Calculated properties

According to HISS, the magnesium cadmium mercury telluride Mg₄CdHg₅Te₁₀ (C2) (remark: doubtful: it includes the strain energy of another functional's geometry) has a mixing energy relative to Mg₂Cd₃Te₅ and Mg₂Hg₃Te₅ in the I4̄m2 structure of 0.768 meV per atom.

At the r2SCAN level, the (100) surface of KCuFCl2 (I4/mcm) (3.5 Å film) shows a mean NN distance of 2.258 Å, a film thickness t from the outermost nuclear positions of 2.742 Å and a minimum interatomic distance of 1.940 Å.